Relaxed structures from a DFT study of interstitial Fe in In4AsP3 (P-43m)

They can include metastable forms and reference structures, such as a clean host or a free molecule. Learned potentials proposed many of the starting structures, and made any amorphous part.

A periodic cell (As6FeIn24P18, atomic moments summing to 2 μB), relaxed in r2SCAN+rVV10 with forces of up to 0.17 eV/Å left:
49
Lattice="-5.9341 -5.9341 5.9341 -5.9341 5.9341 5.9341 -5.9341 0 -11.8683" pbc="T T T"
In -7.376 -1.477 -10.283
P -8.872 0.054 -8.881
In -10.323 -1.486 -7.451
In -7.415 1.535 -7.404
P -8.897 -2.94 -5.918
As -11.796 -0.019 -5.882
As -5.92 0.042 -5.897
P -8.851 3.016 -5.898
In -10.35 -4.397 -4.388
In -13.35 -1.482 -4.396
In -7.466 -1.45 -4.422
In -10.357 1.587 -4.412
P -5.95 -2.891 -2.964
P -14.79 0.058 -2.962
P -8.899 0.069 -2.955
P -2.969 0.088 -2.967
P -11.859 -2.94 -2.933
P -11.836 3.005 -2.899
In -7.435 -4.356 -1.496
In -16.202 -1.469 -1.472
In -10.354 -1.443 -1.506
In -4.47 -1.398 -1.52
In -13.352 1.539 -1.458
In -7.449 1.573 -1.488
In -10.34 4.481 -1.46
P -8.899 -2.896 -0.004
As -11.83 0.053 0.042
As -5.933 0.106 0.029
P -8.886 3.032 0.033
In -10.361 -4.336 1.513
In -13.342 -1.443 1.541
In -7.433 -1.435 1.494
In -7.431 4.529 1.5
In -10.342 1.591 1.552
In -4.419 1.585 1.574
P -11.866 -2.909 2.998
P -5.928 -2.891 2.953
P -14.824 0.04 2.996
P -8.904 0.033 2.977
P -5.98 3.067 3.011
In -7.462 -4.304 4.416
In -10.369 -1.448 4.454
In -7.417 1.398 4.499
Fe -7.036 3.956 4.92
As -5.935 -5.837 5.886
As -11.845 0.097 5.943
P -8.925 3.07 5.886
P -8.911 -2.893 5.97
In -10.314 1.583 7.462

A periodic cell (As6FeIn24P18, atomic moments summing to 2.1 μB), relaxed in r2SCAN+rVV10:
49
Lattice="-5.9341 -5.9341 5.9341 -5.9341 5.9341 5.9341 -5.9341 0 -11.8683" pbc="T T T"
In -10.329 -1.54 -7.42
In -7.469 1.516 -7.423
As -5.904 0.021 -5.971
As -11.859 -0.023 -5.925
P -8.928 2.973 -5.924
P -8.867 -2.995 -5.847
In -10.481 -4.392 -4.41
In -7.447 -1.379 -4.42
In -10.401 1.527 -4.417
P -6.02 -2.996 -3.006
P -2.982 -0.002 -2.962
P -8.915 0.057 -2.951
P -11.876 2.998 -2.958
P -11.919 -2.933 -2.937
P -5.938 2.97 -2.949
In -10.306 4.476 -1.566
In -10.336 -1.507 -1.532
In -4.443 -1.546 -1.535
In -13.369 1.514 -1.514
In -7.441 1.526 -1.471
In -7.466 -4.388 -1.398
As -11.858 -0.007 -0.005
As -5.936 -0.023 -0.007
As -0.028 -0.014 -0.001
P -8.909 2.998 -0.002
P -8.927 -2.93 0.051
In -10.377 -4.424 1.525
In -13.368 -1.538 1.501
In -7.438 -1.489 1.544
In -1.538 -1.508 1.515
In -10.346 1.518 1.5
In -4.446 1.499 1.51
In -7.45 4.43 1.526
Fe -13.49 1.645 1.615
P -14.781 0.103 2.904
P -5.947 -2.973 2.993
P -8.905 0.02 2.982
P -2.979 0.003 2.978
P -5.943 2.964 2.978
In -7.469 -4.426 4.441
In -10.365 -1.494 4.426
In -7.434 1.504 4.454
P -8.923 -2.96 5.945
As -11.873 -0.008 5.949
P -8.917 2.952 5.944
In -7.471 -1.487 7.447
In -10.383 1.513 7.458
P -8.916 0.015 8.916
In -10.367 -1.501 10.361

A periodic cell (As6FeIn24P18, charge +1, atomic moments summing to 2.8 μB), relaxed in r2SCAN+rVV10 with forces of up to 0.16 eV/Å left:
49
Lattice="-5.9341 -5.9341 5.9341 -5.9341 5.9341 5.9341 -5.9341 0 -11.8683" pbc="T T T"
In -7.492 1.486 -7.493
P -8.942 -3 -5.994
As -5.915 0.018 -6.02
P -8.931 2.91 -5.954
In -7.438 -1.511 -4.623
In -10.382 -4.437 -4.45
In -10.393 1.432 -4.46
In -13.36 4.401 -4.44
P -11.921 -2.992 -3.013
P -2.959 0.009 -3.001
P -11.873 2.91 -2.99
P -5.941 -2.928 -2.927
P -8.875 -0.031 -2.939
Fe -7.922 -2.019 -2.016
In -13.422 1.477 -1.57
In -10.553 -1.502 -1.5
In -4.373 -1.482 -1.499
In -7.433 1.538 -1.505
In -10.378 4.368 -1.539
P -8.875 -2.939 -0.029
As -11.955 0.021 0.022
As -5.957 -0.02 -0.021
P -8.924 2.958 0.002
In -10.376 -4.444 1.477
In -13.421 -1.567 1.479
In -7.453 -1.486 1.54
In -10.393 1.497 1.499
In -4.442 1.487 1.489
In -7.453 4.396 1.514
P -11.872 -2.972 2.93
P -5.954 -2.982 2.945
P -14.883 -0.056 2.921
P -2.983 -0.038 2.925
P -8.93 0.015 2.971
P -5.943 2.937 2.955
In -7.438 -4.442 4.412
In -10.36 -1.534 4.399
In -4.451 -1.522 4.38
In -13.377 1.306 4.414
In -7.444 1.5 4.423
In -4.447 4.398 4.415
P -8.927 -3.008 5.899
As -5.964 -0.054 5.905
P -8.893 2.956 5.927
As -5.941 5.914 5.916
As -11.845 -0.061 5.952
In -7.498 -1.532 7.399
In -10.374 1.517 7.42
P -8.943 -0.035 8.865

A periodic cell (As12FeIn48P36, charge +2, atomic moments summing to 3.6 μB), relaxed in r2SCAN+rVV10 with forces of up to 0.21 eV/Å left:
97
Lattice="5.9341 11.8683 5.9341 5.9341 5.9341 -11.8683 -5.9341 11.8683 -5.9341" pbc="T T T"
In 1.328 19.33 -16.293
In 1.488 16.268 -13.362
In 4.433 25.28 -13.36
In 4.43 19.346 -13.24
P 2.958 8.915 -11.867
As 0 11.884 -11.877
P 2.997 14.844 -11.882
As 0.018 17.834 -11.887
As 5.95 11.862 -11.845
As 5.95 17.793 -11.848
P 2.94 20.809 -11.837
In 4.391 10.385 -10.362
In 1.502 13.393 -10.385
In 7.433 13.416 -10.363
In -1.498 16.308 -10.392
In 4.419 16.308 -10.343
In 1.503 19.319 -10.338
In 7.441 19.326 -10.345
In 4.431 22.251 -10.338
P 2.955 5.95 -8.898
P -0.012 8.918 -8.887
P 5.891 8.949 -8.865
P 2.951 11.904 -8.895
P 8.871 11.919 -8.869
P 0.013 14.866 -8.918
P 5.933 14.857 -8.898
P 2.965 17.816 -8.893
P 8.897 17.812 -8.903
P 5.93 20.777 -8.898
P 2.973 23.761 -8.898
P 5.946 26.713 -8.932
In 1.537 10.344 -7.455
In -1.487 13.354 -7.549
In 4.396 7.449 -7.431
In 7.432 10.388 -7.427
In 4.443 13.388 -7.447
In 1.513 16.307 -7.441
In 7.44 16.315 -7.435
In 4.43 19.32 -7.436
In 10.337 19.328 -7.448
In 1.521 22.248 -7.441
In 7.433 22.236 -7.442
In 4.434 25.264 -7.444
P 2.994 14.865 -5.952
As 0.019 17.839 -5.954
As 11.831 17.783 -5.963
P 2.971 2.982 -5.943
P 2.957 8.908 -5.903
As -0.005 11.904 -5.905
As 5.93 11.889 -5.927
P -2.922 14.8 -5.871
P 8.891 14.848 -5.93
As 5.939 17.824 -5.932
P 2.972 20.781 -5.937
In -1.494 10.247 -4.458
In 1.502 7.42 -4.421
In 4.446 10.368 -4.426
Fe -1.59 13.391 -4.402
In 1.631 13.382 -4.429
In 7.442 13.388 -4.421
In 4.45 16.312 -4.429
In 10.333 16.303 -4.418
In -1.505 16.456 -4.397
In 1.514 19.34 -4.424
In 7.436 19.329 -4.422
In 4.436 22.236 -4.444
P 0.007 2.962 -2.962
P 2.997 5.934 -2.964
P 5.94 8.918 -2.96
P -2.925 11.93 -3.024
P -0.04 14.798 -3.022
P 5.935 14.844 -2.968
P 2.959 17.801 -2.988
P -0.003 20.785 -2.969
P 2.952 23.732 -2.992
P 0.014 8.891 -2.948
P 2.994 11.861 -2.946
In 1.499 4.449 -1.529
In -1.5 7.415 -1.51
In 4.425 7.475 -1.508
In 1.514 10.371 -1.506
In 4.45 13.387 -1.499
In 1.533 16.305 -1.503
In 7.438 16.301 -1.512
In 4.427 19.293 -1.516
In 1.508 22.236 -1.518
P 2.969 8.921 0.004
As 5.941 11.872 -0.001
P 2.966 14.827 -0.002
As -0.014 17.788 -0.023
As 5.932 17.8 -0.002
P 2.944 20.748 -0.025
In 4.429 10.383 1.508
In 7.44 13.391 1.486
In 4.427 16.301 1.508
In 1.501 19.282 1.494
P 2.964 17.799 2.965

A periodic cell (As12FeIn48P36, atomic moments summing to 2.1 μB), relaxed in r2SCAN+rVV10:
97
Lattice="5.9341 11.8683 5.9341 5.9341 5.9341 -11.8683 -5.9341 11.8683 -5.9341" pbc="T T T"
In 1.415 19.362 -16.249
P 0.027 14.849 -14.842
In 1.542 16.334 -13.403
In 4.38 19.373 -13.259
In 4.433 25.291 -13.348
P 2.977 8.905 -11.877
As 0.013 11.876 -11.877
P 2.989 14.85 -11.895
P -2.952 14.851 -11.866
As 0.023 17.814 -11.88
As 5.925 23.74 -11.871
P 2.929 20.819 -11.787
In 4.411 10.384 -10.371
In 1.53 13.39 -10.389
In 7.421 13.42 -10.365
In -1.484 16.306 -10.367
In 4.419 16.314 -10.365
In 1.485 19.315 -10.322
In 4.43 22.265 -10.322
P 2.973 5.938 -8.896
P 5.878 8.943 -8.865
P 2.969 11.886 -8.91
P 8.866 11.955 -8.861
P 0.033 14.844 -8.927
P 5.926 14.866 -8.902
P 2.959 17.805 -8.89
P 5.938 20.777 -8.897
P 2.968 23.768 -8.878
In 1.53 10.342 -7.465
In -1.461 13.351 -7.501
In 4.446 13.377 -7.453
In 4.411 7.442 -7.42
In 7.453 10.365 -7.446
In 1.503 16.294 -7.428
In 7.443 16.31 -7.44
In 4.43 19.312 -7.443
In 1.512 22.246 -7.431
In 7.452 22.235 -7.446
In 4.448 25.27 -7.437
As 0.028 11.848 -5.96
P 2.992 14.837 -5.954
As 0.007 5.931 -5.935
P 2.967 8.899 -5.918
As -5.921 11.879 -5.931
As 5.944 11.876 -5.934
P -2.889 14.778 -5.947
P 8.898 14.864 -5.915
As -0.002 17.817 -5.926
As 5.936 17.809 -5.933
P 2.97 20.77 -5.941
In -1.467 10.303 -4.464
In 1.564 13.35 -4.462
In 1.526 7.418 -4.42
In 4.444 10.361 -4.431
In 7.44 13.386 -4.424
In 4.429 16.299 -4.431
In 10.375 16.309 -4.418
In -1.55 16.42 -4.376
In 1.51 19.321 -4.422
In 7.455 19.308 -4.436
In 4.444 22.222 -4.447
Fe -1.906 13.814 -3.99
P 0.022 2.969 -2.96
P -2.953 5.933 -2.974
P 2.987 5.92 -2.953
P 0.03 8.881 -2.968
P -2.89 11.858 -3.035
P 2.992 11.86 -2.969
P 0.023 14.785 -3.028
P 5.932 14.842 -2.966
P 2.955 17.788 -2.974
P 0.009 20.79 -2.959
P 5.943 20.758 -2.982
P 2.984 23.722 -2.992
P 5.928 8.915 -2.941
In 1.538 4.408 -1.475
In -1.487 7.434 -1.513
In 4.418 7.454 -1.494
In 1.502 10.381 -1.52
In 4.429 13.383 -1.505
In 1.476 16.285 -1.518
In 7.446 16.296 -1.508
In 4.436 19.287 -1.529
In 1.53 22.244 -1.503
As 0.021 5.93 0.005
P 2.96 8.927 0.001
As -0.002 11.886 0
As 5.939 11.885 0.007
P 2.962 14.842 -0.007
P 2.978 20.744 -0.028
In 4.433 10.374 1.509
In 1.511 13.384 1.508
In 7.459 13.384 1.506
In 4.439 16.288 1.504
In 1.519 19.305 1.498
P 2.972 11.877 2.968
In 4.441 13.379 4.424

A periodic cell (As12FeIn48P36, charge +1, atomic moments summing to 2.9 μB), relaxed in r2SCAN+rVV10 with forces of up to 0.10 eV/Å left:
97
Lattice="5.9341 11.8683 5.9341 5.9341 5.9341 -11.8683 -5.9341 11.8683 -5.9341" pbc="T T T"
In 1.424 19.303 -16.265
P 0.007 14.84 -14.849
In 4.43 25.278 -13.364
In 1.483 16.276 -13.346
In 4.401 19.31 -13.312
P 2.965 8.907 -11.87
As 0.006 11.878 -11.876
P 2.989 14.836 -11.875
As 0.001 17.825 -11.869
P 2.956 20.793 -11.857
As 5.917 23.737 -11.875
As 5.94 11.865 -11.847
In 4.406 10.371 -10.357
In 1.521 13.376 -10.377
In -1.506 16.304 -10.372
In 4.427 16.312 -10.365
In 1.506 19.32 -10.352
In 7.444 19.317 -10.354
In 4.428 22.242 -10.347
P 2.965 5.946 -8.9
P 5.917 8.927 -8.883
P 2.953 11.874 -8.887
P 8.882 11.915 -8.88
P 0.027 14.856 -8.927
P 5.933 14.857 -8.908
P 2.972 17.816 -8.905
P 8.898 17.806 -8.9
P 5.935 20.775 -8.902
P 2.968 23.749 -8.899
In -1.488 13.383 -7.532
In 4.442 13.38 -7.459
In 1.518 16.306 -7.451
In 4.412 7.451 -7.436
In 1.501 10.347 -7.434
In 7.442 10.376 -7.44
In 7.438 16.307 -7.436
In 4.431 19.319 -7.44
In 10.351 19.317 -7.445
In 1.512 22.24 -7.441
In 7.442 22.234 -7.445
In 4.432 25.254 -7.445
P 2.992 14.854 -5.96
As 0.032 17.851 -5.968
P 2.972 2.975 -5.939
As 0.002 5.933 -5.937
P 2.961 8.902 -5.915
As -0.027 11.896 -5.906
As 5.939 11.885 -5.938
P -2.895 14.82 -5.898
P 8.9 14.854 -5.926
As 5.935 17.816 -5.932
P 2.975 20.782 -5.938
In 1.515 7.417 -4.419
In -1.518 10.277 -4.421
In 4.44 10.37 -4.438
In 1.596 13.388 -4.441
In 7.446 13.386 -4.426
In 4.437 16.305 -4.428
In 10.358 16.31 -4.422
In -1.498 16.453 -4.429
In 1.522 19.333 -4.422
In 7.44 19.321 -4.426
In 4.44 22.235 -4.44
Fe -1.607 13.47 -4.347
P 0.004 2.961 -2.966
P -2.963 5.934 -2.97
P 0.019 8.886 -2.959
P 5.938 8.918 -2.972
P -2.964 11.85 -2.979
P 2.986 11.867 -2.964
P -0.026 14.83 -3.04
P 5.937 14.843 -2.97
P 2.944 17.78 -2.974
P 0.003 20.783 -2.969
P 5.921 20.769 -2.962
P 2.965 23.734 -2.986
P 2.975 5.915 -2.946
In 1.493 4.416 -1.492
In -1.497 7.427 -1.508
In 4.422 7.467 -1.521
In 1.512 10.371 -1.515
In 4.442 13.384 -1.506
In 1.496 16.284 -1.487
In 7.444 16.3 -1.511
In 4.42 19.285 -1.519
In 1.514 22.238 -1.514
P 2.97 8.918 -0.004
As 0.014 11.874 -0.004
As 5.938 11.873 -0.001
P 2.97 14.828 0.001
P 2.957 20.751 -0.021
In 1.501 7.474 1.5
In 4.428 10.376 1.507
In 7.443 13.385 1.494
In 4.431 16.297 1.505
In 1.506 19.297 1.502
As 5.929 11.868 5.917

A periodic cell (As12FeIn48P36, charge +3, atomic moments summing to 4.3 μB), relaxed in r2SCAN+rVV10:
97
Lattice="5.9341 11.8683 5.9341 5.9341 5.9341 -11.8683 -5.9341 11.8683 -5.9341" pbc="T T T"
In 1.325 19.329 -16.288
In 1.49 16.267 -13.367
In 4.431 25.293 -13.361
In 4.422 19.327 -13.194
P 2.957 8.916 -11.863
As 0.002 11.885 -11.882
P 3.004 14.849 -11.888
As 0.024 17.842 -11.894
As 5.904 23.723 -11.89
As 5.953 11.86 -11.834
As 5.963 17.785 -11.834
P 2.936 20.815 -11.829
In 4.389 10.379 -10.358
In 1.508 13.391 -10.398
In 7.435 13.422 -10.36
In -1.496 16.312 -10.404
In 4.419 16.304 -10.337
In 1.501 19.318 -10.331
In 7.447 19.328 -10.333
In 4.43 22.251 -10.325
P 2.956 5.953 -8.897
P 5.896 8.952 -8.861
P 2.947 11.909 -8.89
P 8.872 11.922 -8.866
P 0.03 14.878 -8.933
P 5.935 14.858 -8.892
P 2.97 17.818 -8.894
P 8.9 17.813 -8.896
P 5.931 20.778 -8.895
P 2.975 23.766 -8.895
P 5.951 26.714 -8.938
In -1.497 13.383 -7.602
In 1.539 10.321 -7.483
In 4.392 7.453 -7.434
In 7.434 10.391 -7.425
In 4.45 13.384 -7.444
In 1.518 16.314 -7.443
In 7.442 16.319 -7.43
In 4.43 19.324 -7.435
In 10.337 19.33 -7.442
In 7.434 22.233 -7.441
In 1.521 22.253 -7.442
In 4.438 25.268 -7.443
P 2.996 14.87 -5.954
As 11.835 17.785 -5.96
As 0.031 17.852 -5.961
P 2.973 2.984 -5.945
P 2.95 8.916 -5.899
As -0.048 11.925 -5.887
As 5.937 11.891 -5.923
P -2.892 14.777 -5.854
P 8.892 14.853 -5.928
As 5.936 17.827 -5.931
P 2.969 20.784 -5.941
In 4.435 22.238 -4.456
In 1.505 7.409 -4.422
In -1.501 10.205 -4.437
In 4.454 10.368 -4.43
Fe -1.508 13.383 -4.428
In 1.667 13.379 -4.432
In 7.448 13.391 -4.42
In 4.46 16.312 -4.424
In 10.334 16.306 -4.416
In -1.51 16.489 -4.42
In 7.438 19.327 -4.422
In 1.518 19.351 -4.42
P 0.007 2.957 -2.963
P 3.004 5.929 -2.96
P 5.94 8.92 -2.958
P -2.891 11.957 -3.043
P -0.08 14.772 -3.041
P 5.939 14.843 -2.969
P 2.951 17.791 -2.994
P 0 20.79 -2.969
P 5.903 20.78 -2.957
P 2.949 23.729 -2.999
P 0.026 8.878 -2.939
P 2.999 11.856 -2.942
In 1.486 4.454 -1.538
In -1.5 7.405 -1.508
In 4.421 7.482 -1.507
In 1.516 10.369 -1.502
In 4.457 13.391 -1.499
In 1.537 16.32 -1.481
In 7.442 16.3 -1.516
In 4.421 19.278 -1.512
In 1.506 22.24 -1.517
P 2.971 8.925 0.008
As 5.939 11.873 -0.001
P 2.963 14.82 -0.005
As 5.934 17.793 -0.003
P 2.94 20.744 -0.028
In 4.431 10.388 1.513
In 7.44 13.395 1.478
In 4.426 16.301 1.505
In 1.502 19.274 1.496
P 2.965 17.793 2.965

A periodic cell (As6FeIn24P18, charge +3, net moment 5 μB), relaxed in HSE06:
49
Lattice="-5.9341 -5.9341 5.9341 -5.9341 5.9341 5.9341 -5.9341 0 -11.8683" pbc="T T T"
In -7.495 1.51 -7.441
As -5.91 0.065 -5.964
As -11.87 -0.018 -5.904
P -8.942 2.967 -5.946
P -8.838 -3.024 -5.838
In -10.562 -4.398 -4.407
In -7.449 -1.322 -4.418
In -10.384 1.516 -4.439
P -2.986 -0.012 -2.973
P -11.859 3.021 -3.012
P -11.945 -2.91 -2.919
P -8.94 0.062 -2.924
P -5.925 2.969 -2.929
In -13.371 1.529 -1.649
In -10.331 -1.535 -1.535
In -4.388 -1.482 -1.461
In -7.42 1.512 -1.478
In -10.399 4.403 -1.473
In -7.467 -4.394 -1.318
As -5.948 -0.021 0.005
As -0.044 -0.003 -0.022
P -8.858 3.018 -0.016
P -8.944 -2.907 0.075
As -11.918 0.065 0.054
In -10.368 -4.418 1.55
In -13.382 -1.644 1.511
In -1.554 -1.486 1.484
Fe -13.388 1.508 1.517
In -10.208 1.526 1.508
In -4.442 1.5 1.513
In -7.418 4.44 1.549
In -7.419 -1.485 1.559
P -14.783 0.099 2.909
P -11.961 2.91 2.901
P -5.949 -2.993 2.995
P -8.882 0.007 3.006
P -2.98 -0.014 2.979
P -5.925 2.965 2.978
In -7.495 -4.416 4.439
In -10.362 -1.487 4.442
In -4.483 -1.48 4.399
In -7.406 1.514 4.443
P -8.935 -2.966 5.944
P -8.907 2.94 5.928
As -11.857 -0.004 5.965
In -7.495 -1.491 7.426
In -10.376 1.534 7.451
P -8.934 0.009 8.894
In -10.378 -1.488 10.359

A periodic cell (As6FeIn24P18, charge +2, net moment 4 μB), relaxed in HSE06 with forces of up to 0.14 eV/Å left:
49
Lattice="-5.9341 -5.9341 5.9341 -5.9341 5.9341 5.9341 -5.9341 0 -11.8683" pbc="T T T"
In -7.485 1.515 -7.436
As -5.917 0.053 -5.954
P -8.88 -2.996 -5.876
As -11.875 -0.008 -5.905
P -8.939 2.969 -5.937
In -10.555 -4.403 -4.407
In -7.44 -1.361 -4.409
In -10.381 1.518 -4.427
P -2.985 -0.008 -2.971
P -11.867 3.007 -2.99
P -11.929 -2.912 -2.919
P -8.925 0.05 -2.934
In -13.364 1.506 -1.604
In -10.337 -1.506 -1.508
In -4.408 -1.493 -1.481
In -7.419 1.516 -1.487
In -10.389 4.415 -1.476
In -7.445 -4.391 -1.361
As -11.872 0.038 0.03
As -5.942 -0.013 0.004
As -0.051 -0.009 -0.017
P -8.865 3.006 -0.013
P -8.925 -2.923 0.053
In -10.364 -4.415 1.538
In -13.372 -1.599 1.493
In -7.421 -1.492 1.545
In -1.551 -1.498 1.498
Fe -13.471 1.541 1.538
In -10.24 1.529 1.515
In -4.444 1.505 1.514
In -7.426 4.439 1.537
P -14.821 0.062 2.936
P -11.908 2.936 2.928
P -11.862 -2.96 2.99
P -5.945 -2.986 2.992
P -8.88 0.002 2.996
P -2.979 -0.004 2.978
P -5.931 2.969 2.979
In -7.489 -4.418 4.434
In -10.361 -1.49 4.436
In -4.477 -1.476 4.408
In -7.419 1.513 4.441
P -8.929 -2.965 5.945
P -8.91 2.95 5.929
As -11.857 -0.006 5.96
In -7.486 -1.494 7.435
In -10.372 1.528 7.449
P -8.93 0.008 8.898
In -10.376 -1.49 10.363

A periodic cell (As6FeIn24P18, charge +1, net moment 3 μB), relaxed in HSE06 with forces of up to 0.14 eV/Å left:
49
Lattice="-5.9341 -5.9341 5.9341 -5.9341 5.9341 5.9341 -5.9341 0 -11.8683" pbc="T T T"
In -7.47 1.517 -7.451
P -8.859 -2.966 -5.905
As -11.875 0.003 -5.914
As -5.923 0.055 -5.948
P -8.919 2.971 -5.94
In -10.453 -4.42 -4.398
In -7.452 -1.368 -4.422
In -10.374 1.525 -4.429
P -5.972 -2.974 -3.013
P -2.991 -0.015 -2.958
P -11.867 3 -2.987
P -11.902 -2.935 -2.95
P -8.929 0.045 -2.935
In -13.373 1.524 -1.582
In -10.364 -1.503 -1.505
In -4.442 -1.514 -1.482
In -7.432 1.523 -1.49
In -10.39 4.43 -1.483
In -7.474 -4.421 -1.416
P -8.916 -2.931 0.033
As -11.888 0.035 0.025
As -5.946 0.001 0.009
As -0.023 0.006 -0.003
P -8.884 3 -0.007
In -10.353 -4.415 1.53
In -13.383 -1.571 1.518
In -7.432 -1.493 1.536
In -1.536 -1.49 1.504
In -10.282 1.527 1.509
In -4.438 1.506 1.52
In -7.436 4.441 1.529
Fe -13.485 1.587 1.589
P -11.858 -2.965 2.984
P -5.952 -2.983 2.984
P -14.832 -0.001 2.971
P -8.892 0.008 2.989
P -2.987 -0.012 2.986
P -5.934 2.975 2.976
In -7.477 -4.428 4.436
In -10.364 -1.492 4.436
In -4.465 -1.512 4.44
In -7.43 1.519 4.44
P -8.922 -2.965 5.944
As -11.865 0.003 5.949
P -8.909 2.96 5.94
In -7.469 -1.496 7.436
In -10.372 1.52 7.451
P -8.92 0.004 8.902
In -10.372 -1.491 10.368

A periodic cell (As6FeIn24P18, net moment 2 μB), relaxed in HSE06 with forces of up to 0.13 eV/Å left:
49
Lattice="-5.9341 -5.9341 5.9341 -5.9341 5.9341 5.9341 -5.9341 0 -11.8683" pbc="T T T"
In -10.35 -1.527 -7.395
In -7.474 1.497 -7.444
P -8.844 -3.022 -5.942
As -11.867 -0.006 -5.917
As -5.932 0.017 -5.945
P -8.912 2.967 -5.947
In -10.464 -4.397 -4.402
In -7.468 -1.393 -4.394
In -10.381 1.543 -4.432
P -11.932 -2.948 -2.958
P -2.981 -0.015 -2.955
P -11.863 3.001 -2.977
P -5.93 2.967 -2.962
P -8.923 0.071 -2.948
In -10.319 -1.549 -1.556
In -4.462 -1.526 -1.511
In -13.335 1.486 -1.549
In -7.438 1.54 -1.489
In -10.346 4.469 -1.525
In -7.477 -4.377 -1.389
As -11.828 -0.033 -0.041
As -5.953 -0.007 -0.001
As -0.013 -0.005 -0.003
P -8.895 2.998 -0.01
P -8.923 -2.931 0.076
In -10.37 -4.437 1.534
In -13.347 -1.537 1.472
In -1.527 -1.504 1.501
In -10.318 1.483 1.468
In -4.437 1.496 1.506
In -7.442 4.432 1.522
In -7.423 -1.495 1.557
Fe -13.785 1.948 1.954
P -14.784 -0.001 2.914
P -11.848 2.917 2.912
P -5.924 -2.977 2.991
P -8.89 0.008 2.985
P -2.986 -0.018 2.972
P -5.933 2.964 2.97
In -7.455 -4.434 4.428
In -10.369 -1.495 4.42
In -7.432 1.512 4.441
P -8.92 -2.972 5.926
As -11.876 -0.001 5.938
P -8.914 2.961 5.931
In -7.481 -1.498 7.429
In -10.371 1.51 7.442
P -8.912 0.006 8.893
In -10.361 -1.497 10.357

A periodic cell (As6FeIn24P18, charge +4), relaxed in HSE06:
49
Lattice="-5.9341 -5.9341 5.9341 -5.9341 5.9341 5.9341 -5.9341 0 -11.8683" pbc="T T T"
In -7.508 1.514 -7.44
As -5.92 0.082 -5.962
As -11.877 -0.024 -5.882
P -8.943 2.968 -5.949
P -8.739 -3.128 -5.74
In -10.368 1.515 -4.451
In -10.584 -4.392 -4.397
In -7.461 -1.311 -4.409
P -2.964 -0.003 -2.993
P -11.85 3.009 -3.03
P -11.971 -2.899 -2.914
P -8.948 0.077 -2.912
P -5.92 2.965 -2.924
In -13.373 1.519 -1.677
In -10.297 -1.578 -1.579
In -7.407 1.513 -1.485
In -4.281 -1.388 -1.37
In -10.48 4.313 -1.382
In -7.486 -4.394 -1.302
As -5.963 -0.023 0.017
As -0.043 0.002 -0.028
P -8.828 3.012 -0.008
P -8.964 -2.904 0.09
As -12.004 0.154 0.143
In -13.383 -1.669 1.516
In -1.535 -1.492 1.477
Fe -13.392 1.509 1.519
In -10.175 1.517 1.516
In -4.439 1.517 1.508
In -10.378 -4.419 1.561
In -7.433 -1.493 1.561
In -7.393 4.439 1.55
P -14.696 0.189 2.816
P -12.065 2.801 2.797
P -5.951 -3.009 2.974
P -8.867 0.003 3.019
P -2.959 -0.01 2.954
P -5.918 2.967 2.984
In -4.573 -1.388 4.295
In -7.491 -4.408 4.442
In -10.368 -1.478 4.438
In -7.391 1.514 4.438
P -8.941 -2.963 5.928
P -8.892 2.922 5.937
As -11.86 0.003 5.961
In -7.518 -1.5 7.42
In -10.372 1.52 7.443
P -8.94 0.004 8.886
In -10.375 -1.483 10.362

A periodic cell (As6FeIn24P18, charge +4, net moment 4 μB), relaxed in HSE06:
49
Lattice="-5.9341 -5.9341 5.9341 -5.9341 5.9341 5.9341 -5.9341 0 -11.8683" pbc="T T T"
In -7.497 1.515 -7.437
As -5.918 0.06 -5.962
As -11.863 -0.026 -5.9
P -8.944 2.972 -5.945
P -8.844 -3.018 -5.842
In -10.563 -4.385 -4.416
In -7.45 -1.314 -4.41
In -10.386 1.531 -4.436
P -2.983 -0.015 -2.982
P -11.853 3.013 -2.994
P -11.942 -2.916 -2.913
P -8.945 0.06 -2.919
P -5.926 2.974 -2.926
In -13.376 1.531 -1.639
In -10.329 -1.541 -1.539
In -7.424 1.53 -1.478
In -10.403 4.407 -1.464
In -4.352 -1.467 -1.436
In -7.462 -4.381 -1.319
As -5.955 -0.027 0
As -0.042 -0.012 -0.024
P -8.871 3.012 -0.016
P -8.955 -2.915 0.072
As -11.917 0.065 0.058
In -10.382 -4.414 1.549
In -13.383 -1.621 1.511
In -7.439 -1.495 1.544
In -1.532 -1.504 1.5
Fe -13.387 1.52 1.517
In -10.216 1.534 1.517
In -4.434 1.501 1.514
In -7.431 4.429 1.531
P -14.791 0.095 2.912
P -11.965 2.91 2.904
P -5.953 -2.992 2.982
P -8.881 0.003 3.003
P -2.973 -0.021 2.972
P -5.93 2.962 2.967
In -7.492 -4.415 4.427
In -10.346 -1.484 4.449
In -4.492 -1.475 4.379
In -7.404 1.51 4.435
P -8.924 -2.969 5.947
P -8.895 2.929 5.935
As -11.86 -0.011 5.96
In -7.483 -1.497 7.44
In -10.374 1.527 7.452
P -8.929 0.005 8.894
In -10.384 -1.488 10.341
